Task: estimate the r2SCAN with spin–orbit coupling result for MoCrNiIr [Pmmm].
Answer: orbital moments (spins along a, Ir) 0.001 μB

Q: What does r2SCAN with spin–orbit coupling give for MgMnF6 [P-31c]?
A: The orbital moments (spins along c, Mn) is -0.017 μB and the orbital moments (spins along [1 −1 0], Mn) is -0.017 μB.

Q: What does r2SCAN with spin–orbit coupling give for Fe7C3 [No. 186]?
A: The orbital moments (spins along c, C) is -0.002 μB and the orbital moments (spins along a, C) is -0.002 μB.

Task: estimate the r2SCAN with spin–orbit coupling result for Hf4Fe5Al [P4/mmm].
Answer: orbital moments (spins along c, Al) -0.004 μB and orbital moments (spins along a, Al) -0.004 μB

Task: estimate the r2SCAN with spin–orbit coupling result for FePd5 [No. 189].
Answer: orbital moments (spins along c, Fe) 0.065 μB and orbital moments (spins along a, Fe) 0.062 μB

Q: What does r2SCAN with spin–orbit coupling give for CrRu2 [No. 12]?
A: The orbital moments (spins along [0.14 1 0.57], Cr) is 0.004 μB and the orbital moments (spins along [−0.21 1 −0.30], Cr) is 0.000 μB.

Task: estimate the r2SCAN with spin–orbit coupling result for VCrRhIr [No. 47].
Answer: orbital moments (spins along c, Cr) 0.027 μB

Q: What does r2SCAN with spin–orbit coupling give for WFeB4 [P-6m2]?
A: The orbital moments (spins along c, Fe) is -0.017 μB and the orbital moments (spins along a, Fe) is 0.036 μB.

Q: What does r2SCAN with spin–orbit coupling give for AgFeV2O7 [No. 2]?
A: The orbital moments (spins along [1 −0.39 0.94], Fe) is 0.015 μB and the orbital moments (spins along [1 0.59 −0.74], Fe) is 0.014 μB.

Q: What does r2SCAN with spin–orbit coupling give for Pt2CrAl [No. 123]?
A: The orbital moments (spins along a, Cr) is 0.038 μB.

Q: What does r2SCAN with spin–orbit coupling give for BiRuO4 [No. 63]?
A: The orbital moments (spins along c, Ru) is -0.021 μB and the orbital moments (spins along [1 0.86 0], Ru) is -0.019 μB.

Task: estimate the r2SCAN with spin–orbit coupling result for VFe4Ga [No. 12].
Answer: orbital moments (spins along [1 0 −0.21], V) -0.023 μB